heavily doped Si (Fd-3m) with Te substituting for 0.781% of the host atoms (3.9×10²⁰ cm⁻³), neutral dopant in a -43m configuration, repeated periodically, cell clamped at the dopant-free r2SCAN lattice by r²SCAN (remark: not checked against measurements) -> average distance from Te to its nearest neighbors 2.647 Å, displacement of the Te atom from its ideal lattice site 0.00 Å, mean radius R_1 of the replaced atom's first coordination shell in the dopant-free host 2.357 Å
zinc-blende GaAs, oxygen dopant on an arsenic site, q = -1, O displaced from the lattice site after relaxation by r2SCAN + T-matrix (remark: not checked against measurements; the defect's scattering is probably a little low; a weak resonance can come from the cell's size; rough, as a distortion around the defect is nearly unstable) -> phonon-scattering resonance frequency f_res 1.0 THz
polar Pca2₁ phase of HfO2 with 3.12 cat.% Ba and compensating vacancies on 1.56% of O sites, lattice-matched to the polar phase's (001) plane under +1% biaxial strain, own minimum-energy orientation, cation disorder from a single Hf31BaO63 SQS by HSE06 on r2SCAN+rVV10 geometries (remark: not checked against measurements) -> relative energy with respect to the ferroelectric Pca2_1 film -1.6 meV per formula unit
initially bare amorphous InGaZnO4, after replacing 3.4 O per nm² by 2 Br each, 1.16 nm² cell by r2SCAN+rVV10 (remark: a rebuilt layer, which a real surface needn't reach; from a provisional projection; one patch of a glass that a learned potential made) -> back-bond strength as mean ICOHP before modification, Zn–O bonds that stay intact at surface Zn bonding to 1 added Br -1.75 eV, ICOHP_avg,after of retained Zn–O back bonds for surface Zn coordinated by 1 added Br -1.86 eV
the gas-phase dissociative ionization e⁻ + Ni(CO)3(N2) → Ni(CO)2(N2)⁺ + CO + 2 e⁻ by B2GP-PLYP-D3(BJ)//ωB97X-D3(BJ) (remark: not checked against measurements; the double hybrid and the other functionals disagree) -> thermodynamic energy threshold E_thr at 0 K 10.78 eV
gaseous GaH2(NMe2), name: (dimethylamido)dihydridogallium by ωB97M-V without VV10//ωB97X-D3(BJ) -> dipole moment μ 0.65 D
one Mn atom on free-standing monolayer 1H-TaS2 with O in place of one S of the upper face by rev-vdW-DF2 (remark: the same calculation in r2SCAN+rVV10 missed its lab check) -> binding energy at the most stable site, relative to the free atom (positive = bound) 3.70 eV, transition-state energy relative to the isolated atom, for passage through the sheet -0.90 eV, relative energy of the deepest site (zero: Mn atom in its bulk) 0.24 eV, energy relative to bulk Mn at the transition state for passing through 3.04 eV, lowest-energy-site energy with respect to an adatom on the pristine monolayer -0.08 eV, energy difference between the penetration transition state and an adatom on the pristine sheet, positive if the transition state is higher 2.72 eV
gaseous CBr⁻, triplet, anion of: bromomethylidyne radical by ωB97X-D3(BJ) -> C-Br internuclear distance 2.042 Å